Calculated properties

An O atom (bonded to 2 In and 2 Zn; 3.30 Å from the defect) at an O vacancy holding one H (charge +1; as H on metal; the missing O was bonded to 3 In; nearest metals In at 2.1 Å, In at 2.2 Å, In at 2.5 Å, Zn at 3.1 Å and Zn at 3.1 Å) in amorphous In-Zn oxide (In:Zn = 2:1) was studied in LAK on r²SCAN geometries (remark: such values missed their lab check; a learned potential made the glass), where its quadrupole coupling C_Q of ¹⁷O equals -2.14 MHz.
Within rev-vdW-DF2, TiI4(ads) on TiSi2(111) (C54 phase, Si-terminated, precovered with CH3 at 8.8 × 10¹⁴ cm⁻²) (in-plane cell area 1.36 nm²) (remark: the surface itself rearranges; may include a further rebuilding of the surface) is found to have a longest Ti-I bond length within the adsorbate of 2.59 Å.